{"compound": "rhombohedral Al₂Ag₅(101̄1) surface", "space_group": "R3̄m", "system": "12.5 Å thick", "method": "vdW-DF-C09", "density of states within about 0.2 eV of the Fermi level [states/eV per atom]": 0.311}
{"compound": "tetragonal AlPd₃(101) surface", "space_group": "I4/mcm", "system": "4.4 Å thick", "method": "PBEsol", "density of states within about 0.2 eV of the Fermi level [states/eV per atom]": 0.716}
{"compound": "rhombohedral GaCu₂PdSc₄", "space_group": "R3̄m", "method": "GAM", "density of states within about 0.2 eV of the Fermi level [states/eV per atom]": 0.852}
{"compound": "hexagonal AlPt₅(101̄0) surface", "space_group": "P6̄2m", "system": "12.4 Å thick", "method": "r²SCAN+SOC", "density of states within about 0.2 eV of the Fermi level [states/eV per atom]": 0.902}
{"compound": "ZrAu3", "space_group": "Pmmn", "system": "(100) surface, 4.8 Å film", "method": "HSE06", "remark": "doubtful", "density of states within about 0.2 eV of the Fermi level [states/eV per atom]": 0.539}
{"compound": "tetragonal La₂SbO₂", "space_group": "I4/mmm", "method": "HSE12s+SOC", "density of states within about 0.2 eV of the Fermi level [states/eV per atom]": 0.154}
{"compound": "orthorhombic In₄IrLa(001) surface", "space_group": "Pmma", "system": "22.3 Å thick", "method": "r²SCAN+SOC", "density of states within about 0.2 eV of the Fermi level [states/eV per atom]": 0.295}
{"compound": "Y2Ta2C3", "space_group": "C2/m", "system": "(001) surface, 5.4 Å film", "method": "HSE12s", "density of states within about 0.2 eV of the Fermi level [states/eV per atom]": 0.517}
{"compound": "orthorhombic Cu₇Ag₂", "space_group": "Immm", "method": "GAM", "density of states within about 0.2 eV of the Fermi level [states/eV per atom]": 0.263}
{"compound": "MoMn2Al", "space_group": "Fm-3m", "system": "(110) surface, 8.2 Å film", "method": "PBEsol", "density of states within about 0.2 eV of the Fermi level [states/eV per atom]": 0.884, "spin polarisation near the Fermi level [%]": -11.91, "largest spin moment on one atom [μB]": 2.163}
{"compound": "Zn₄RhIrSi₂", "system": "(112̄0)-oriented slab, about 8 Å thick, with cobalt in place of the outermost iridium", "method": "r2SCAN", "density of states within about 0.2 eV of the Fermi level [states/eV per atom]": 0.335}
{"compound": "orthorhombic Pt₄MoNb(110) surface", "space_group": "Pmmm", "system": "4.5 Å thick", "method": "r2SCAN", "density of states within about 0.2 eV of the Fermi level [states/eV per atom]": 0.670}
{"compound": "monoclinic V₂Nb₂C₃(001) surface", "space_group": "C2/m", "system": "14.9 Å thick", "method": "SOGGA", "density of states within about 0.2 eV of the Fermi level [states/eV per atom]": 0.570}
{"compound": "hexagonal Mn(0001) surface", "space_group": "P6₃/mmc", "system": "9.9 Å thick", "method": "vdW-DF2", "density of states within about 0.2 eV of the Fermi level [states/eV per atom]": 1.157}
{"compound": "trigonal Ni₃Sr₂(101̄0) surface", "space_group": "P3̄m1", "system": "3.5 Å thick", "method": "r²SCAN+rVV10", "density of states within about 0.2 eV of the Fermi level [states/eV per atom]": 0.808, "spin polarisation near the Fermi level [%]": -53.64, "largest spin moment on one atom [μB]": 0.681}
{"compound": "VSn2", "space_group": "P6422", "system": "(0001) surface, 4.9 Å film", "method": "r2SCAN", "density of states within about 0.2 eV of the Fermi level [states/eV per atom]": 0.719, "spin polarisation near the Fermi level [%]": 27.62, "largest spin moment on one atom [μB]": 3.031}
{"compound": "tetragonal PdMnP", "space_group": "P4/nmm", "method": "LDA", "density of states within about 0.2 eV of the Fermi level [states/eV per atom]": 0.502, "spin polarisation near the Fermi level [%]": -38.86, "largest spin moment on one atom [μB]": 1.749}
{"compound": "monoclinic Zr₅NO₂(100) surface", "space_group": "C2/c", "system": "10.1 Å thick", "method": "PBEsol", "density of states within about 0.2 eV of the Fermi level [states/eV per atom]": 0.848}
{"compound": "monoclinic Al₃Cu₇(110) surface", "space_group": "C2/m", "system": "7.1 Å thick", "method": "PBEsol", "density of states within about 0.2 eV of the Fermi level [states/eV per atom]": 0.281}
{"compound": "rhombohedral ScCl", "space_group": "R3̄m", "method": "LDA (VWN)", "density of states within about 0.2 eV of the Fermi level [states/eV per atom]": 1.815, "mean Fermi velocity [10⁵ m/s]": 0.909}
{"compound": "ScGeTe", "space_group": "P4/nmm", "system": "(100) surface, 9.6 Å film", "method": "AM05", "remark": "doubtful", "density of states within about 0.2 eV of the Fermi level [states/eV per atom]": 0.519}
{"compound": "rhombohedral PdBaGe₂", "space_group": "R3̄m", "method": "HSE06", "density of states within about 0.2 eV of the Fermi level [states/eV per atom]": 0.302, "mean Fermi velocity [10⁵ m/s]": 6.507}
{"compound": "tetragonal Ir₂Hf₂La", "space_group": "I4/mmm", "method": "LDA", "density of states within about 0.2 eV of the Fermi level [states/eV per atom]": 0.842}
{"compound": "CaBe2Ge2-type Pd₂SrSb₂(100) surface", "system": "6.9 Å thick", "method": "r2SCAN", "density of states within about 0.2 eV of the Fermi level [states/eV per atom]": 0.659}
{"compound": "orthorhombic Co₂ZrHf₃(110) surface", "space_group": "Pmc2₁", "system": "11.4 Å thick", "method": "HISS", "density of states within about 0.2 eV of the Fermi level [states/eV per atom]": 0.507}
{"compound": "In4Sn", "space_group": "P4/nbm", "system": "(001) surface, 13.1 Å film", "method": "PBEsol", "density of states within about 0.2 eV of the Fermi level [states/eV per atom]": 0.488}
{"compound": "monoclinic Pt₄S₃Se₃Te₂", "space_group": "Cm", "system": "two-dimensional structure, N = 2 layers", "method": "r²SCAN+SOC", "density of states within about 0.2 eV of the Fermi level [states/eV per atom]": 0.177}
{"compound": "YbNi", "system": "(010)-oriented slab, about 10 Å thick, with copper in place of the outermost nickel", "method": "PBEsol", "remark": "doubtful: the average over energy may be far from the value at the Fermi level itself, and can even change the other way", "density of states within about 0.2 eV of the Fermi level [states/eV per atom]": 6.747}
{"compound": "cubic Zn₄Pd₄Ba₃(001) surface", "space_group": "I4̄3m", "system": "7.9 Å thick", "method": "r²SCAN+SOC", "density of states within about 0.2 eV of the Fermi level [states/eV per atom]": 0.475}
{"compound": "tetragonal Ni₈Hf", "space_group": "I4/mmm", "method": "HSE06", "density of states within about 0.2 eV of the Fermi level [states/eV per atom]": 0.300, "spin polarisation near the Fermi level [%]": -38.16, "largest spin moment on one atom [μB]": 0.681}
{"compound": "purple plague (Al₂Au)", "space_group": "Fm3̄m", "system": "(311) facet, 9.1 Å thick", "method": "vdW-DF2", "density of states within about 0.2 eV of the Fermi level [states/eV per atom]": 0.476}
{"compound": "rhombohedral AlCoTi₂(112̄0) surface", "space_group": "R3m", "system": "4.3 Å thick", "method": "PBEsol", "density of states within about 0.2 eV of the Fermi level [states/eV per atom]": 1.235, "spin polarisation near the Fermi level [%]": -1.71, "largest spin moment on one atom [μB]": 0.587}